Computed values

- aluminum nitride (AlN), defect pair of a H interstitial and a Hf substitutional on Al, charge -1, spin 1/2, about C1 symmetry, nucleus: Al with 4 N at 1.88 to 1.90 Å, 3.2 Å from the atom with the most spin: r²SCAN on HSE06 geometries (remark: the isotropic part lacks core polarization) isotropic hyperfine parameter a for ²⁷Al 27.8 MHz, ²⁷Al anisotropic hyperfine constant b (A∥ = a + 2b) 1.15 MHz